Simulation summary

Crystal; Case; Functional; Remark; log10(rate/s⁻¹) at T = 100 °C, metal-bound H hopping to another metal by the lowest-barrier path, charge -1; log10(rate/s⁻¹) at T = 250 °C, metal-bound H hopping to another metal by the lowest-barrier path, charge -1; log10(rate/s⁻¹) at T = 400 °C, metal-bound H hopping to another metal by the lowest-barrier path, charge -1
interstitial H in a-InGaZnO₄ at a reduced density of 5.53 g/cm³; mean value over the sites; HSE06 (relaxed in HSE06) + transition-state theory with r2SCAN prefactors; "a learned potential made the glass; not checked against measurements; in r2SCAN it would probably ionise first at some sites"; 0.9; 4.3; 6.3